Calculated properties

Within isotropic Eliashberg theory in PBEsol, O5 Sc6 in No. 12 is found to have a superconducting Tc within the isotropic approximation to Eliashberg theory of 2.3 K.